When SbAsTe₃ (C2/m, #12) is calculated with r²SCAN+rVV10 shifted to the HSE06 gap, the refractive index along the b axis at 589 nm is 4.42, the 589 nm refractive index for polarization 5° off the c-axis is 5.54 and the refractive index nearly perpendicular to (100) at a wavelength of 589 nm is 6.08.
We ran r²SCAN shifted to the HSE06 gap on CaBi₂O₄ (C2/c, #15) and found that its 589 nm refractive index for polarization 4° off the c-axis is 2.18, its refractive index along the b axis at 589 nm is 2.19 and its refractive index nearly perpendicular to (100) at a wavelength of 589 nm is 2.26.
When CsK₂BS₃ (Pmmn, #59) is calculated with r²SCAN+rVV10 shifted to the HSE06 gap, the refractive index along the a axis at 589 nm is 1.93, the refractive index along the b axis at 589 nm is 1.75 and the n (E ∥ c, λ = 589 nm) is 1.96.
When PaO(AsO₄) (C2/c, #15) is calculated with r²SCAN shifted to the HSE06 gap + spin-orbit coupling, the refractive index along the b axis at 589 nm is 1.77, the refractive index at 589 nm normal to the bc plane is 1.79 and the n (E ∥ c, λ = 589 nm) is 1.88.
When BaLu2Te4 (Pnma) is calculated with r²SCAN+rVV10 shifted to the HSE06 gap, the refractive index along the a axis at 589 nm is 3.06, the refractive index along the b axis at 589 nm is 3.19 and the n (E ∥ c, λ = 589 nm) is 3.13.
We ran r²SCAN+rVV10 shifted to the HSE06 gap on K₂AuBr₇ (I4/mmm, #139) and found that its index of refraction at 589 nm for light polarized perpendicular to the c-axis is 3.55 and its n (E ∥ c, λ = 589 nm) is 3.54.
When CaTa₂O₃(PO₄)₂ (C2/c, #15) is calculated with r²SCAN shifted to the HSE06 gap, the refractive index along the b axis at 589 nm is 1.85, the n(589 nm) at 35° from the a axis is 1.86 and the 589 nm refractive index for polarization 31° off the c-axis is 1.88.
We ran r²SCAN shifted to the HSE06 gap on Li2SrRu2O7 (I4/mmm) and found that its index of refraction at 589 nm for light polarized perpendicular to the c-axis is 3.57 and its n (E ∥ c, λ = 589 nm) is 2.95.